Computed values

Ca3Mo2O7 in Cmc2_1 / derived from displacements and Berry phases for the dielectric response (r²SCAN) / mean frequency of the polar vibrations: 286 cm⁻¹
Li2NiW2O8 in P-1 / derived from displacements and Berry phases for the dielectric response (r²SCAN+U) / mean frequency of the polar vibrations: 278 cm⁻¹
Cs2CoSiO4 in Cmc2_1 / derived from displacements and Berry phases for the dielectric response (r²SCAN+U) / mean frequency of the polar vibrations: 107 cm⁻¹
Ni5ZrO4(BO3)2 in Pmc2_1 / derived from displacements and Berry phases for the dielectric response (r²SCAN+U) / mean frequency of the polar vibrations: 205 cm⁻¹
Ni-diopside (CaNiSi2O6) / derived from displacements and Berry phases for the dielectric response (r²SCAN+U) / mean frequency of the polar vibrations: 217 cm⁻¹
NbV2O6 in P1 / derived from displacements and Berry phases for the dielectric response (r²SCAN+U) / mean frequency of the polar vibrations: 329 cm⁻¹